{"formula": "Cu2Mg8S9", "sg": "P-31m, No. 162", "xc": "HSE06", "theoretical bandgap [eV]": 2.83}
{"formula": "Rb12Zn17GeS24", "sg": "C2, No. 5", "xc": "DD-RSH-CAM with spin-orbit coupling", "theoretical bandgap [eV]": 3.66}
{"formula": "HgO", "sg": "P3121", "xc": "HSE06", "theoretical bandgap [eV]": 3.03, "experiment": "HgO (Pnma): band gap 2.15 eV (300 K)"}
{"formula": "Zr3Sb", "sg": "Cmcm, No. 63", "xc": "r2SCAN", "theoretical bandgap [eV]": 0.00}
{"formula": "CaGaAlO4", "sg": "Imma, No. 74", "xc": "HSE06", "theoretical bandgap [eV]": 4.96}
{"formula": "AlGe2As", "sg": "P2221, No. 17", "xc": "r2SCAN+rVV10", "theoretical bandgap [eV]": 0.00}
{"formula": "Ba4CaSi2Sb", "sg": "I4/mcm, No. 140", "xc": "r2SCAN", "theoretical bandgap [eV]": 0.00}
{"formula": "BiGeSe2I", "sg": "R3m, No. 160", "xc": "r2SCAN+D4", "theoretical bandgap [eV]": 1.37}